Computed values

We ran SevenNet-l3i5 (machine-learned potential) on CaTa2O6 (No. 12) and found that its bulk modulus K is 95 GPa.
When HfZrMo2Ge2 (No. 107) is calculated with MACE-MPA-0 (machine-learned potential), the bulk modulus K is 167 GPa.
When Ba2MgAl7 (P-4m2) is calculated with SevenNet-0 (machine-learned potential), the bulk modulus K is 40 GPa.
We ran PBEsol on TaSe2F (No. 74) and found that its bulk modulus K is 82 GPa.
When MnNi2Al3 (No. 123) is calculated with PBEsol, the bulk modulus K is 162 GPa.
When CuCdSn2Sb4 (No. 82) is calculated with PET-OMat-S (machine-learned potential), the bulk modulus K is 41 GPa.
When AlB4N3P2 (No. 44) is calculated with PBEsol, the bulk modulus K is 204 GPa.
We ran SG4 on Sr2ThLi2S5 (No. 12) and found that its bulk modulus K is 51 GPa.
We ran PBEsol on TiRhZn (No. 99) and found that its bulk modulus K is 159 GPa.
We ran HSE06 on Ti2CrMo3 (No. 166) and found that its bulk modulus K is 218 GPa.
We ran HSE06 on CaIrGe2 (No. 166) and found that its bulk modulus K is 88 GPa.
When MgTiPt6 (P4/mmm) is calculated with EAM (force field), the bulk modulus K is 204 GPa.